With GGA-PBE, we obtain for MoSe4Ti in Imma, no. 74 a lowest zone-center optical phonon frequency (negative if imaginary) of -131.7 cm^-1. With PET-OMat-S (machine-learned potential), we obtain for ordered CdS0.5Se0.5 in P-4m2, no. 115 (+3% biaxial strain in the (001) plane) a lowest zone-center optical phonon frequency (negative if imaginary) of 51.00 cm^-1. Calculations on MoSeTe in P-6m2 (-4.5% biaxial strain in the (0001) plane) with PET-OMat-S+D3(BJ) (machine-learned potential) yield a lowest zone-center optical phonon frequency (negative if imaginary) of 26.49 cm^-1. With GGA-PBE, we obtain for AlBNSb in Pmm2, no. 25 a lowest zone-center optical phonon frequency (negative if imaginary) of 117.9 cm^-1. Calculations on PbSSeZn in R3m, no. 160 with GGA-PBEsol yield a lowest zone-center optical phonon frequency (negative if imaginary) of 26.75 cm^-1, an average electronic part of the relative permittivity of 8.049 and a directionally averaged long-wavelength refractive index of 2.837. Calculations on Al2GaNP2 in P3m1, no. 156 (at 3 GPa) with GGA-PBE yield a lowest zone-center optical phonon frequency (negative if imaginary) of 82.49 cm^-1. Calculations on Pb2SnTi3O9 in P4/mmm with MACE-MPA-0 (machine-learned potential) yield a lowest zone-center optical phonon frequency (negative if imaginary) of -181.4 cm^-1. With GGA-PBEsol, we obtain for Al4P2AsSb in Pmm2 (+2% uniaxial strain along [010]) a lowest zone-center optical phonon frequency (negative if imaginary) of 69.35 cm^-1. With GGA-PBEsol, we obtain for W2MoSi6 in C222 a lowest zone-center optical phonon frequency (negative if imaginary) of 156.0 cm^-1. With PET-MAD-S 1.6+D3(BJ) (machine-learned potential), we obtain for ordered ZnS0.5Te0.5 in P3m1, no. 156 a lowest zone-center optical phonon frequency (negative if imaginary) of 56.44 cm^-1. With PET-OMAD-S (machine-learned potential), we obtain for Cd3PBi in Cmme a lowest zone-center optical phonon frequency (negative if imaginary) of -55.18 cm^-1. With GFN1-xTB (tight binding), we obtain for rocksalt NTi in Fm-3m, no. 225 (-0.5% uniaxial strain along [110]) a lowest zone-center optical phonon frequency (negative if imaginary) of 284.9 cm^-1. With PET-OMAD-S (machine-learned potential), we obtain for a sheet of NbSSe (-0.75% biaxial strain in its plane) a lowest zone-center optical phonon frequency (negative if imaginary) of 157.9 cm^-1. With optB88-vdW, we obtain for Hf2Rh in I4/mcm, no. 140 a lowest zone-center optical phonon frequency (negative if imaginary) of 81.79 cm^-1. With MACE-MPA-0+D3(BJ) (machine-learned potential), we obtain for cuprite (Cu2O) (+1.5% uniaxial strain along [001], other dimensions held) a lowest zone-center optical phonon frequency (negative if imaginary) of 52.28 cm^-1. Calculations on Ta2S5 in Cmmm with SevenNet-l3i5 (machine-learned potential) yield a lowest zone-center optical phonon frequency (negative if imaginary) of -114.7 cm^-1.